gadolinium(III) oxide (Gd2O3), (11-20) film, about 7 Å thick, with La for the outermost Gd / MVS / max. atomic spin moment ms 6.751 Bohr magnetons